First-principles data

Q: What does HSE06 give for Cu3TaTe4 [P-43m]?
A: The formation energy is -0.40 eV per atom.

Q: What does r2SCAN+rVV10 give for the In-Pb-Bi compound InPbBi [I41md, tetragonal]?
A: The formation energy is 0.04 eV per atom.